{"compound": "CHCCHCO* → CCCHCO* + H* on Ru(10-11)", "method": "harmonic transition-state theory on rev-vdW-DF2", "remark": "this method missed its lab check on barriers", "log10 kf(200 °C) in s⁻¹": 4.4, "log10 kf(300 °C) in s⁻¹": 6.0, "log10 kf(400 °C) in s⁻¹": 7.2, "base-10 logarithm of the per-site reverse rate constant in s⁻¹ at 300 °C and unit coverages": 6.1, "log10 of the reaction probability per incident gas molecule at 300 °C": 0.0}
{"compound": "polar orthorhombic (Pca21) Hf0.5Zr0.5O2 with Gd on 3.12% of the cation sites and F on 1.56% of the anion sites", "system": "stress-free, one quasi-random Zr16Hf15GdO63F cell, single domain, axis 1 the long one and 3 along the polarization as counted from fluorite", "method": "r2SCAN meta-GGA", "remark": "not checked against measurements", "piezoelectric tensor component d33 [pm/V]": -1.8, "piezoelectric tensor component d31 [pm/V]": -3.7, "piezoelectric tensor component d32 [pm/V]": -2.3, "piezoelectric tensor component d15 [pm/V]": -3.5, "piezoelectric tensor component d24 [pm/V]": 7.6, "substrate-clamped piezoelectric response d33,f along c [pm/V]": -3.59}
{"compound": "Al", "space_group": "Fm-3m", "system": "in tension along [100], other stresses relaxed", "method": "r2SCAN meta-GGA", "true stress at 15% elongation [GPa]": 11.2, "true stress at 17.5% elongation [GPa]": 12.2}
{"compound": "amorphous InGaZnO4 of low density (4.75 g/cm³)", "system": "In atom (bonded to 5 O; to 6 O without the defect; 2.01 Å from the defect) at an O vacancy (charge 0; the missing O was bonded to 3 In; nearest metals In at 1.7 Å, In at 1.9 Å, In at 2.0 Å, Zn at 3.1 Å and Zn at 3.4 Å)", "method": "HSE06 on r2SCAN geometries", "remark": "such values missed their lab check, which had only other elements; a learned potential made the glass", "¹¹⁵In quadrupolar coupling constant C_Q [MHz]": -274}
{"compound": "amorphous HfO2 with 6.7 OH per nm²", "system": "reaction pyrrole → NC4H4* + H* (by N-H scission), 1.19 nm² cell", "method": "optB88-vdW//r2SCAN+rVV10", "remark": "r2SCAN+rVV10 missed its lab check on barriers; a higher saddle may lie on the way; an approximate top, which may be no true saddle; one patch of a glass that a learned potential made", "surface reaction barrier starting from the adsorbed state [eV]": 0.59, "transition-state energy referenced to the reactants at infinite separation [eV]": -0.30}
{"compound": "nitrogen substituting for oxygen in amorphous Ga2O3", "system": "mean over sites", "method": "r2SCAN meta-GGA", "remark": "a learned potential made the glass; not checked against measurements, and a related check on crystals missed; the RPA puts such levels lower in energy", "E_CBM - E(+1/-1) [eV]": 1.34}
{"compound": "polar orthorhombic (space group No. 29) HfO2 co-substituted with Al (12.5% of cation sites) and Ge (6.25% of cation sites) plus compensating O-site vacancies (3.12% of O sites)", "system": "stress-free, one quasi-random Hf26Al4Ge2O62 cell, lowest unconstrained path found for polarization reversal in 32 formula units", "method": "HSE06 on r2SCAN+rVV10 geometries", "remark": "not checked against measurements; the polar phase is strongly distorted", "polarisation switching barrier [meV per formula unit]": 23.1}
{"compound": "amorphous Ta2O5 with 4.7 OH per nm²", "system": "reaction C5H13O2Si* + H2O → C5H14O3Si + H* at a full inhibitor layer of trimethoxy(propyl)silane (bound by Si(nPr)(OMe)3 + H* → SiC5H13O2* + CH4O; 1.6 per nm²), 1.27 nm² cell, gas at 10 Pa", "method": "transition-state theory on rev-vdW-DF2//r2SCAN+rVV10", "remark": "r2SCAN+rVV10 missed its lab check on layers' densities and losses; one patch of a glass that a learned potential made; other bonds change too; the loss may only thin the layer; the slab has a lower form; with estimated vibrations", "log10 of the net turnover frequency in s⁻¹ at 150 °C, neglecting competing reactions": -22.1, "log10 of the net turnover frequency in s⁻¹ at 250 °C, neglecting competing reactions": -17.7, "log10 of the net turnover frequency in s⁻¹ at 350 °C, neglecting competing reactions": -14.7, "log10 of the net turnover frequency in s⁻¹ at 450 °C, neglecting competing reactions": -12.6}
{"compound": "gas-phase reaction PMe3 + HF → PMe2F + CH4", "method": "ωB97M-V//PBE0-D3(BJ)", "remark": "not checked against measurements; the barrier from the reactants' complex may be much higher", "ΔH‡ (298 K), one step, relative to separated reactants [kJ mol⁻¹]": 239.6, "one-step free-energy barrier at T = 298 K and p = 1 bar, measured from the isolated reactants [kJ mol⁻¹]": 278, "one-step free-energy barrier at T = 500 K and p = 1 bar, measured from the isolated reactants [kJ mol⁻¹]": 305, "one-step free-energy barrier at T = 700 K and p = 1 bar, measured from the isolated reactants [kJ mol⁻¹]": 331}
{"compound": "reaction CN* → C* + N* on Mo/Si-terminated tetragonal MoSi2(110)", "method": "harmonic transition-state theory on optB88-vdW//rev-vdW-DF2", "remark": "the same calculation in rev-vdW-DF2 missed its lab check on barriers", "log10 kf(200 °C) in s⁻¹": -1.4, "log10 kf(300 °C) in s⁻¹": 1.0, "log10 kf(400 °C) in s⁻¹": 2.8, "base-10 logarithm of the per-site reverse rate constant in s⁻¹ at 300 °C and unit coverages": -10.8}
{"compound": "the reaction Ni(iPr-amd)2* → Ni(CH3CH(CH2)NC(CH3)NCH(CH3)CH3)(iPr-amd)* + H* on Al/Ni-terminated NiAl(110) precovered with 21.9 Ni per nm²", "system": "1.64 nm² cell, iPr-amd: N,N'-diisopropylacetamidinate", "method": "r2SCAN+rVV10//rev-vdW-DF2", "remark": "the same calculation in rev-vdW-DF2 missed its lab check on clean surfaces' barriers; the barrier may be far too high, as the path may not begin at the reactant's lowest pose; may include the slab's own magnetism; the clean surface was searched harder than the layer; it binds differently on the clean surface", "transition-state energy relative to that on the clean surface, both referenced to the gas phase [eV]": -1.69}
{"compound": "NH2/NH-terminated amorphous Si3N4 (4.3 NH2/nm², 4.3 NH/nm²)", "system": "MoCl5 adsorbed on a full inhibitor layer of methanesulfonic acid (bound by MeSO3H + NH2* → CH3SO3* + NH3; 3.4 per nm²), less one molecule per cell,, 1.16 nm² cell", "method": "transition-state theory on optB88-vdW//r2SCAN+rVV10", "remark": "not checked against measurements; one patch of a glass that a learned potential made; the slab has a lower form; with estimated vibrations", "Arrhenius activation energy of molecular desorption at 400 °C [eV]": 1.19, "250 °C rate constant for desorption as the intact molecule, as log10(k/s⁻¹)": 7.6, "400 °C rate constant for desorption as the intact molecule, as log10(k/s⁻¹)": 10.2, "550 °C rate constant for desorption as the intact molecule, as log10(k/s⁻¹)": 11.8}
{"compound": "Ru cluster of 3 atoms on the hydroxylated α-Al2O3(0001) surface, with 15.3 bridging OH per nm²", "system": "lowest heaped or upright form", "method": "r2SCAN+rVV10", "shortest Ru-Ru internuclear distance in the cluster [Å]": 2.30, "nearest-neighbor distance to a surface O atom [Å]": 2.23, "sum of the Bader charges of the cluster atoms [e]": -0.04, "Hirshfeld-partitioned net spin moment on the supported cluster [μ_B]": 7.7, "energy to detach the cluster from the support with its shape held frozen (positive if bound) [eV]": 1.93}
{"compound": "aqueous Si–N bond cleavage in Si(NHSiH3)2F-NHSiH3 (Si3N4 cluster model) by H2O with the assistance of H3PO4", "system": "3 further explicit waters, etchant at 1 mol/L, associative path", "method": "r2SCAN-D4/SMD//B3LYP-D4", "remark": "this method missed its lab check; the vibrations don't confirm a saddle", "G_rel of the 1st TS (forming Si–O bond, 25 °C, zero at separated reactants) [kJ mol⁻¹]": 38.1}
{"compound": "missing copper atom on the C2/m CuAl(001) surface terminated by both aluminum and copper", "system": "ideal cut, lowest-energy termination, cell with β = 125°", "method": "PBEsol + transition-state theory with r2SCAN vibrations", "remark": "the same calculation in r2SCAN missed its lab check on pure metals' adatoms", "log10 of the defect diffusion coefficient along [0-10] in cm²/s at 300 °C": -8.8, "log10 of the mass-transfer surface diffusivity δs·Ds in cm^3/s along [0-10] at 100 °C, stoichiometric composition": -22.0, "log10 of the mass-transfer surface diffusivity δs·Ds in cm^3/s along [0-10] at 300 °C, stoichiometric composition": -17.8, "log10 of the mass-transfer surface diffusivity δs·Ds in cm^3/s along [0-10] at 400 °C, stoichiometric composition": -16.6}
{"compound": "AlSb", "space_group": "F-43m", "system": "Sn on Sb's site, charge -1, no free-carrier scattering, 1e20 defects/cm³", "method": "HSE06 (partly with r2SCAN force constants) + T-matrix and Boltzmann transport", "remark": "the same calculation in r2SCAN missed its lab check on dopants that give free carriers; the change in the bonds probably reaches beyond the atoms calculated", "phonon thermal conductivity at 300 K with the defect's mass mismatch but unchanged force constants [W/(m·K)]": 68.4}
{"compound": "gas-phase dissociative attachment (e + CoCl2(NH2) → NH2 + CoCl2⁻)", "method": "ωB97M-V//ωB97X-D3(BJ)", "remark": "not checked against measurements", "Eth (thermochemical, 0 K) [eV]": -1.29}
{"compound": "the gas-phase dissociative electron attachment e⁻ + Hf(MeCp)Me(OMe) → Hf(MeCp)Me + OCH3⁻", "method": "ωB97M-V//ωB97X-D3(BJ)", "remark": "not checked against measurements; spin-contaminated", "Eth (thermochemical, 0 K) [eV]": 3.70}
{"compound": "CsCl-type RuAl(110) with one adsorbed H atom per cell", "system": "101 Å² surface cell", "method": "LAK + Boltzmann transport", "remark": "the same calculation in r2SCAN missed its lab check on pure metals", "diffuse scattering fraction 1 - p (0 for specular scattering)": 0.466, "direction-averaged (ρ − ρ_bulk)·d per surface of a thick film [μΩ cm nm]": 5.10, "resistivity increase due to surface scattering times film thickness, per surface, for thick films carrying current along [001] [μΩ cm nm]": 0.81, "resistivity increase due to surface scattering times film thickness, per surface, for thick films carrying current along [1-10] [μΩ cm nm]": 9.40, "diffuse scattering cross-section per defect, σ_diff [Å²]": 5.8, "defect-induced increase in the resistivity-thickness product, scaled to a defect density of 1 nm⁻² [μΩ cm nm]": 0.64}
{"compound": "Mg-Sn codoped zincblende AlN with 12.5% and 12.5% of the cations replaced, respectively", "system": "stress-free, one quasi-random Al36Mg6Sn6N48 cell", "method": "HSE06 on r2SCAN+rVV10 geometries", "remark": "not checked against measurements", "energy relative to the wurtzite phase [meV per formula unit]": 21.7}
{"compound": "bimolecular gas-phase exchange Al(C2H5)3 + Si2H6 → AlH(C2H5)2 + CH3CH2SiH2SiH3", "method": "PW6B95-D3(BJ)//ωB97X-D3(BJ)", "remark": "not checked against measurements", "ΔH of reaction at 298 K [kJ mol⁻¹]": -2.4}
{"compound": "HfO2/Si(001) interface with a nearby oxygen vacancy", "system": "0.3 Å into the amorphous HfO2 from interface 1, the upper (001) face of Si against HfO2, at a site bonded to 1 Hf + 2 Si, Fermi level at the VBM of Si, against O2 molecules", "method": "HISS", "remark": "one site in one model; not checked against measurements", "formation energy for a defect charge of +1 [eV]": 5.46}
{"compound": "In-Gd co-doped wurtzite AlN with 4.17% In and 4.17% Gd on the cation sites", "system": "stress-free, one quasi-random Al44In2Gd2N48 cell", "method": "HSE06 hybrid DFT", "remark": "this method missed its lab check; 4f levels left out", "calculated electronic band gap (counting any defect levels) [eV]": 4.84}
{"compound": "complex formation step C2H3N3 + [Co(H2O)6]³⁺ ⇌ [Co(C2H3N3)(H2O)5]³⁺ + H2O in aqueous medium", "system": "ligand, in any protonation state: 1,2,4-triazole", "method": "PBE0-D3(BJ)/SMD//B3LYP-D4 with no outer waters", "remark": "the same calculation in ωB97M-V/SMD missed its lab check; the method's mean absolute error on like measurements is 8.8 log units", "decadic logarithm of the complexation constant at 25 °C": 8.4}
{"compound": "(11-27)[1-100] symmetric tilt grain boundary of hcp Ti", "method": "PBEsol + Landauer transport", "remark": "the same calculation in r2SCAN missed its lab check; a lower structure may exist; may depend on the cell's size; its magnetic state is unsure", "specific resistance [fΩ m²]": 3.29, "average reflection probability R [%]": 69.8, "conductance per area from the Landauer formula [×10¹⁵ S/m²]": 0.2120}
{"compound": "an adlayer of EtCp on Ni-terminated δ-Ni2Si(100) (axes b < a < c)", "system": "1.57 nm² cell", "method": "optB88-vdW//rev-vdW-DF2", "remark": "not checked against measurements; lies above a mixture of thinner and denser layers in rev-vdW-DF2", "E_f per adsorbate at 3.2 nm⁻² (average, referenced to CH4(g) and H2(g)) [eV]": 6.10}
{"compound": "amorphous SiO2 with 4.1 F/nm²", "system": "reaction Si* + F* + Hacac(g) → Si(acac)* + HF(g) at a top Si atom (originally bonded to 3 O and 1 F), 1.45 nm² cell", "method": "HSE06-D3(BJ)//r2SCAN+rVV10", "remark": "not checked against measurements; a state may be metastable; one patch of a glass that a learned potential made", "ligand uptake energy (negative = exothermic) [eV]": 0.42}
{"compound": "hydrogenated amorphous silicon nitride (SiN:H) with 20% H (modelled as Si44N62H26)", "system": "one NO molecule, at one cell's lowest site, centred 2.8 Å from the nearest atom of the undisturbed glass, closest contact N to H 2.39 Å", "method": "r2SCAN+rVV10", "remark": "not checked against measurements; the glass is a bond-switching model; the search can miss sites where the gas takes an electron or reacts", "ΔE_sol (free gas → dissolved state, negative if exothermic) [eV]": -0.46, "ΔZPE of dissolution [eV]": 0.02}
{"compound": "otherwise clean GaN(10-10)", "system": "reaction CH3* → CH2* + H* (decomposition of an adsorbed fragment; the group's H moves to a surface N atom that is three or more bonds from its site, and its C atom bonds to a surface Ga atom that is two bonds from its site) at two bonded surface atoms (Ga-CH3 and N-H), 1.32 nm² cell", "method": "HSE06-D3(BJ)//r2SCAN+rVV10", "remark": "r2SCAN+rVV10 missed its lab check on barriers", "forward activation energy [eV]": 2.38, "barrier for the reverse reaction [eV]": 2.20}
{"compound": "aqueous cleavage of the Si-Si bond of SiH-Si at a corner of a ten-atom cage cut from silicon and capped with H, as on a (111) face (a cluster model of silicon) by F⁻", "system": "3 further explicit waters, etchant at 1 mol/L, associative path", "method": "r2SCAN-D4/SMD//B3LYP-D4", "remark": "this method missed its lab check", "ΔG(separated reactants → reactant complex) at 25 °C [kJ mol⁻¹]": 31.2, "G_rel of the 1st TS (forming Si–F bond, 25 °C, zero at separated reactants) [kJ mol⁻¹]": 73.6, "G(first intermediate, adduct) − G(separated reactants) at 25 °C [kJ mol⁻¹]": 56.0, "Gibbs free energy of the second intermediate (bond cleaved, new group on the central atom) relative to the separated reactants at 25 °C [kJ mol⁻¹]": 94.2, "INT3 free energy at 25 °C referenced to infinitely separated reactants (after bond scission, with a new group on the reaction center) [kJ mol⁻¹]": 106.8, "G(TS4) − G(separated reactants) for H transfer at 25 °C [kJ mol⁻¹]": 100.2}
{"compound": "gas-phase reaction Sr(OEt)2 → Sr(OH)(OEt) + C2H4", "method": "transition-state theory on PBE0-D3(BJ)", "remark": "not checked against measurements", "base-10 logarithm of the high-pressure limiting rate constant (in s⁻¹) at 200 °C": -14.6, "base-10 logarithm of the high-pressure limiting rate constant (in s⁻¹) at 300 °C": -9.8, "base-10 logarithm of the high-pressure limiting rate constant (in s⁻¹) at 400 °C": -6.4}
{"compound": "gas-phase reaction YCp3(NH3) → YCp3 + NH3", "method": "PBE0-D3(BJ)", "Y-N bond length to the leaving ligand in the reactant [Å]": 2.497, "summed Wiberg-Mayer bond order to the departing ligand": 0.37, "inverse compliance constant of the breaking bond [N/m]": 70, "net Bader charge on the leaving group in the reactant [e]": 0.05, "electronic dissociation energy to frozen fragments [kJ mol⁻¹]": 95}